Computed values

At the MACE-MPA-0+D3(BJ) (machine-learned potential) level, Ca3SiO5 [P-43m] shows a bulk modulus of 110 GPa.
At the DFT (r2SCAN) level, WTiSi3C5 [P3m1] (-0.8% uniaxial strain along [11-20]) shows a volume of 11.4 Å³/atom.
According to AM05, Ta2Nb4AsP5 [Cm] (remark: doubtful: it includes the strain energy of another functional's geometry) has an energy of formation of -1.00 eV/atom.
At the hybrid DFT (HSE06) level, BaCO3 [R3m] (+1% biaxial strain in the (0001) plane, other dimensions held) shows a computed smallest direct gap of 6.433 eV, an energy relative to the unstrained cell of 0.992 meV/atom and a mean in-plane stress, positive in tension of 1.444 GPa.
At the PET-OMat-S (machine-learned potential) level, LaCdGa2Al [I-4m2] shows an energy of formation of -0.45 eV/atom.
At the DFT (PBEsol) level, Zr3NbN4 [I4/mmm] shows an energy of formation of -1.74 eV/atom.
At the DFT (PBEsol) level, SnGe2O6 [Ima2] (on the lattice of SnSi2O6) shows a lowest optical phonon at the zone centre (negative if imaginary) of -109.9 cm⁻¹.
According to hybrid DFT (HSE06), Ta3Au [Pm-3n] (on the lattice of Hf3Au) has a density of states within about 0.2 eV of the Fermi level of 1.017 states/eV per atom.
At the r2SCAN+SOC level, BaZnCd [C2/m] shows an energy of formation of -0.28 eV/atom.
According to MACE-MPA-0 (machine-learned potential), SrNi2As2 [I4/mmm] (-1.5% biaxial strain in the (100) plane) (remark: without LO-TO splitting) has a top optical phonon of 208 cm-1.
According to BEEF-vdW, P2S [P21/m] has a volume of 21.7 Å³/atom.
According to hybrid DFT (HSE06), Mn2FeGe3 [Cmmm] (remark: doubtful) has a volume of 17.2 Å³/atom.
According to DFT (PBEsol), ordered In2S2Te0.5Se0.5 [Imm2] has a bulk modulus of 17 GPa.
At the DFT (r2SCAN) level, YTi2Ir2 [Fmmm] shows a lattice constant a of 5.981 Å, a lattice constant b of 5.985 Å, a lattice constant c of 10.72 Å, a density of 9.850 g/cm³, a mean distance to the nearest neighbour of 2.679 Å and a mean distance from Ti to its 4 nearest neighbours of 2.536 Å.
Experiment gives unstrained GeO2 (rutile, P42/mnm) a highest zone-centre phonon of 870 cm⁻¹ (B2g Raman). According to vdW-DF-C09, rutile GeO2 (+1.5% shear strain between [001] and [110]) (remark: without LO-TO splitting) has a top optical phonon of 808 cm-1.
According to r2SCAN+D3(BJ), RhPCl2 [P3m1] has a volume of 19.7 Å³/atom.
According to mBEEF, scheelite LuNbO4 (remark: doubtful: it includes the strain energy of another functional's geometry) has an energy of formation of -3.44 eV/atom.
At the DFT-LDA level, ordered BeS0.5Se0.5 [P-4m2] (at 4 GPa) shows a volume of 14.5 Å³/atom.
According to DFT (PBEsol), WPdPt [Cmcm] has a density of states within about 0.2 eV of the Fermi level of 0.615 states/eV per atom.
At the hybrid DFT (HSE06) level, WN2 [Fd-3m] (+2.4% biaxial strain in the (001) plane) shows a computed band gap of 1.21 eV.
At the AM05 level, CdMoN2 [P6_3/mmc] shows a density of states within about 0.2 eV of the Fermi level of 0.137 states/eV per atom.
At the PET-MAD-S 1.6 (machine-learned potential) level, ordered Mg0.5Zn0.5KHF2 [I4/mmm] shows a volume of 13.0 Å³/atom.
At the r2SCAN-L level, BeMgCd2Te3Se [Cm] shows a mean electron mass of 0.16 m_e.
At the hybrid DFT (HSE06) level, Fr2AgGaF6 [Fm-3m] (+1.5% biaxial strain in the (111) plane) shows a computed band gap of 4.85 eV.
According to DFT-LDA, ordered In0.25Al0.75As0.5Sb0.5 [R3m] (at 6 GPa) has a volume of 24.5 Å³/atom.
At the optPBE-vdW level, Cu2CdGeSeSTe2 [Cm] shows a computed band gap of 0.00 eV.
At the DFT (r2SCAN) level, KNaCdS2 [I-4m2] shows an energy of formation of -1.10 eV/atom.
According to hybrid DFT (HSE06), Co2NiPt3Cu6 [C2/m] has a net moment of 0.42 μB/atom.
At the r2SCAN+rVV10 level, CdHgZn3S3Te2 [Cm] shows a volume of 24.7 Å³/atom.
According to DFT (PBEsol), K2AgYI6 [R3] has a volume of 39.5 Å³/atom.
At the hybrid DFT (HSE06) level, OsO2 [P42/mnm] (+3.6% shear strain between [110] and [001]) shows a density of states within about 0.2 eV of the Fermi level of 0.183 states/eV per atom.
At the rSCAN level, Hf2MoIn [P4/mmm] shows an energy of formation of -0.28 eV/atom.